{"compound": "BeMg₃TeS₃", "space_group": "R3m", "method": "HSE12", "bulk modulus [GPa]": 60}